Calculated properties

amorphous InGaZnO4 of low density (4.75 g/cm³), Zn atom (neighbours O at 1.91, 1.97 and 1.99 Å; nearest metal In at 3.00 Å; 1.96 Å from the defect) at an O vacancy holding one H (charge 0; as H on metal; the missing O was bonded to 1 In, 1 Ga and 1 Zn; nearest metals In at 1.8 Å, Zn at 2.0 Å, Ga at 2.3 Å, In at 3.7 Å and Zn at 4.1 Å) by HSE06 on r²SCAN geometries (remark: not checked against measurements; a learned potential made the glass; the isotropic part lacks core polarization; this form is never the stable one in HSE06) => A_iso(⁶⁷Zn) 80.2 MHz, principal value of A(⁶⁷Zn) with the smallest magnitude 74.0 MHz, intermediate-magnitude principal value of the ⁶⁷Zn hyperfine tensor 75.7 MHz, zinc-67 principal hyperfine parameter A of largest magnitude 91.1 MHz